Formula & Space group & Theory & Remark & Formation energy per atom [eV atom⁻¹] \\
\hline
As2 Ba1 Ge2 & P4$_{2}$mc & PET-OMAD-S (machine-learned potential) & - & -0.51 \\
Fe5 Mn1 Pt2 & Pmmm & vdW-DF2 & doubtful: it relaxed to a cell whose proportions differ from the given one's by over 8% & -0.04 \\
VPt3Se6Te2 & P3m1 & r²SCAN+D3(BJ) & doubtful: it includes the strain energy of another functional's geometry & -0.50 \\
Cu1 O6 Sr2 W1 & C2/m & DFT (PBEsol) & - & -2.34 \\
Hf1 Na1 Nb1 O6 Sr1 & P4/nmm & HSE06 hybrid DFT & - & -3.06 \\
Sc2Rh4GaAl & P4/mmm & rSCAN & doubtful: it includes the strain energy of another functional's geometry & -1.10 \\
In3 S1 Se2 & Immm & DFT (PBEsol) & - & -0.44 \\
Ti6MoAl5 & Cmmm & optPBE-vdW & - & -0.33 \\
Al1 Ni1 O6 Sc2 & R3 & DFT (PBEsol) & - & -2.73 \\
AsS2 & P21 & HSE06+D3(BJ) & doubtful: it includes the strain energy of another functional's geometry & -0.18 \\
Sc2NiIn8 & P4/mmm & DFT-LDA & doubtful: it includes the strain energy of another functional's geometry & -0.33 \\
Cu4 Ir1 Ti1 & F$\bar{4}$3m & PET-OMAD-S (machine-learned potential) & - & -0.18 \\
Ba2 In1 P1 Sb1 & P2$_{1}$/m & PET-OMat-S (machine-learned potential) & - & -0.81 \\
A15 V$_{3}$Sb & - & LAK & - & -0.24 \\
Al2 B2 Cr1 Nb3 & P3m1 & MS0 & - & -0.27 \\
Pd1 Ru1 Y1 & Imma & DFT (PBEsol) & - & -0.50 \\
Al1 B4 Mn2 W1 & Pmmm & rSCAN & doubtful: it includes the strain energy of another functional's geometry & -0.34 \\
Cu2 Ga3 Ni1 Sc2 Zr1 & Ima2 & SevenNet-0 (machine-learned potential) & - & -0.57 \\
Hf2 Nb1 Tl1 & Cmcm & r2SCAN meta-GGA & - & -0.01 \\
Ge5 S1 Se3 Te1 & I4mm & DFT (PBEsol) & - & -0.19 \\
Au4 Ca1 Hg2 & I4/mmm & WC & doubtful: it includes the strain energy of another functional's geometry & -0.40 \\
Co1 Ge1 Ti1 & P6$_{3}$/mmc & HSE06 hybrid DFT & - & -0.38 \\
S2 Se2 Sn1 V1 & P$\bar{3}$m1 & DFT-LDA & doubtful: it includes the strain energy of another functional's geometry & -0.57 \\
Pb1 Se8 Sr1 W2 & I$\bar{4}$ & WC & doubtful: it includes the strain energy of another functional's geometry & -0.46 \\